First-principles data

crystal  space group  case  functional  remark  result
polar orthorhombic (Pca21) HfO₂ with Y on 6.25% of the cation sites and compensating vacancies on 1.56% of the O sites  -  (001) layer under equibiaxial strain of +2%, one Hf₃₀Y₂O₆₃ special quasi-random cell, domain-wall-free switching through Pbcm with oxygen displaced across the cation layers  r²SCAN  the same calculation in r2SCAN+rVV10 missed its lab check; real films switch at far lower fields  ideal coercive field from the steepest point of the switching energy profile, forward 18.7 MV/cm; intrinsic coercive field from the maximum slope of the switching path, backward 18.3 MV/cm
ZnInGaO4  R3m  vacancy on O's site, ordered model, (3 Ga + 1 Zn)-coordinated O site, neutral, 1e20 defects/cm³, 300 K, relaxation-time approximation  HSE06 (partly with r2SCAN force constants) + T-matrix and Boltzmann transport  the same calculation in r2SCAN missed its lab check; the real, disordered material conducts heat much less well; a lower structure may have been missed; this charge state may not be the stable one  frequency below which phonons carry 50% of the heat 1.7 THz; mean free path below which phonons carry 50% of the heat 200 nm
bilayer of a-HfO₂ on top of a-In₂O₃  -  added N atom (bonded to 2 In at 2.04 to 2.08 Å and 2 Hf at 2.06 to 2.18 Å; 0.1 Å into the amorphous In2O3 from the interface) at an O vacancy with 2 N in place of 2 O beside it (charge +6; 0.7 Å into the amorphous In2O3 from the interface) in a stack  PBEsol ΔSCF on HSE06 geometries  atoms' shifts narrowly missed their lab check; one small model of the interface; includes a wider rearrangement of the stack; an unsure alignment; atoms move off their sites; the defect has rebonded away from its first site  XPS binding energy of N 1s from the valence-band edge of amorphous In₂O₃, with single-line calibration to experiment 394.92 eV
AlN  -  P_Al defect, total magnetization (μB): 0 for q = 0, 1 for q = -1  HSE06  one charge is never the lowest (negative U); from an extrapolated curve; such barriers missed their lab check, and real ones can be far lower  electron capture barrier from Marcus theory (initial charge state 0) 0.17 eV; Marcus-theory energy barrier to hole capture, initial charge -1 1.39 eV
Mo(110) with 0.5 ML O in threefold hollows, (2×1)  -  one impact of a neutral 50 eV Ar atom, normal incidence, aimed 0.1 Å from the highest Mo atom, on a line passing 1.77 Å from O 1.1 Å above the top and 1.78 Å from O 1.1 Å above the top, slab at 0 K, depth measured below the host's highest atom, negative above it  r2SCAN molecular dynamics  one trajectory, not a mean  PE gain (t = 0.8 fs) -0.03 eV; PE gain (t = 5 fs) 0.03 eV; PE gain (t = 9.2 fs) 0.66 eV; PE gain (t = 13.5 fs) 3.43 eV; PE gain (t = 18 fs) 16.60 eV; PE gain (t = 21.3 fs) 34.90 eV
wurtzite GaN with Be on 16.7% of the cation sites and Ge on 16.7% of the cation sites  -  stress-free, one quasi-random Ga32Be8Ge8N48 cell, uniform polarization reversal through the layered hexagonal structure  LDA  the same calculation in r2SCAN+rVV10 missed its lab check; real films switch at far lower fields  ideal coercive field from the steepest point of the switching energy profile, forward 38.1 MV/cm; intrinsic coercive field from the maximum slope of the switching path, backward 38.3 MV/cm
the aqueous oxidation of the Si-H bond of SiH2(SiH3)-H (a cluster model of silicon) by H2O2 with HF  -  3 further explicit waters, etchant at 1 mol/L, its parts already together, multistep oxidation  DLPNO-CCSD(T)/CBS//B3LYP-D4 plus ωB97M-V/SMD solvation  this method missed its lab check; the change with temperature is unreliable  log10 of the reaction rate per bond in 1/s from the Eyring equation at 80 °C with the preassociated etchant complex at 1 M -10.2
hexagonal MoP  P6̄m2  WC structure, sheared on the (101̄0) plane in the [1̄21̄0] direction, all other stresses zero  r²SCAN  -  interatomic distance of the most elongated Mo-P neighbor pair at 17.5% applied shear strain 2.507 Å; interatomic distance of the most elongated Mo-P neighbor pair at 21% applied shear strain 2.517 Å; interatomic distance of the most elongated Mo-P neighbor pair at 22.8% applied shear strain 2.522 Å; interatomic distance of the most elongated Mo-P neighbor pair at 24.5% applied shear strain 2.526 Å